According to MACE-MPA-0 (machine-learned potential), tetragonal V7Ir (I4/mmm, No. 139) has a heat of formation of -0.25 eV atom⁻¹.

According to HSE06 hybrid DFT, cubic Tl2WBr6 (Fm-3m, No. 225) has a computed energy band gap of 0.00 eV.